First-principles data

formula & symmetry & system & theory & result & lab value \\
\hline
Li$_{2}$TaSbS$_{6}$ & R3 & periodic 1/1 multilayer & PET-OMat-S (machine-learned potential) & formation energy from the elements -0.65 eV per atom & - \\
wurtzite ZnTe & P6$_{3}$mc & - & DFT (PBE) & CBM effective mass 0.08 m0 & ZnTe (cubic (Td), F-43m): electron mass = 0.12 m_e (single crystal) \\